{"compound": "AlH(CH₃)I(ads) → AlH(CH₃)(ads) + I(ads) on Al-terminated γ-TiAl(110)", "method": "r²SCAN+rVV10//rev-vdW-DF2", "remark": "the same calculation in rev-vdW-DF2 missed its lab check; the slab's lower magnetic state isn't used", "activation energy from the adsorbed reactant [eV]": 0.07, "transition-state energy referenced to the vapour-phase reactant [eV]": -2.03}
{"compound": "Rh(CH₂CHCH₂)(CO)₂(a) → Rh(CO)₂(a) + CH₂CHCH₂(a) on the rhodium (211) surface", "method": "rev-vdW-DF2", "remark": "this method missed its lab check; an earlier saddle may be higher", "activation energy from the adsorbed reactant [eV]": 0.04, "transition-state energy referenced to the vapour-phase reactant [eV]": -4.26}
{"compound": "BCl₂* → BCl* + Cl* on Ir(111)", "method": "RPBE//rev-vdW-DF2", "activation energy from the adsorbed reactant [eV]": 0.08}
{"compound": "fragmentation of surface-bound Mo((CH₃)₃CN)2 into the adsorbates Mo((CH₃)₃CN) and (CH₃)₃CN on the molybdenum (321) face", "method": "optB88-vdW//rev-vdW-DF2", "remark": "the same calculation in rev-vdW-DF2 missed its lab check", "activation energy from the adsorbed reactant [eV]": 0.63}